Simulation summary

Calculations on Ga₆N₅P (P31m) with DFT (r2SCAN) yield a lowest ω_opt(Γ) (< 0 if imaginary) of 126.6 1/cm, a mean κ_lat (T = 300 K) of 80.10 W/m-K, a κ_lat ⊥ c at 300 K of 76.36 W/m-K, a c-axis lattice thermal conductivity at 300 K of 87.59 W/m-K and an orientation-averaged phonon thermal conductivity at 300 K for isotopically pure material of 86.78 W/m-K. With MACE-MPA-0 (machine-learned potential), we obtain for Sn4MgSe2Te3 (R3m) (on the lattice of Pb4MgSe2Te3) a lowest ω_opt(Γ) (< 0 if imaginary) of 13.31 1/cm.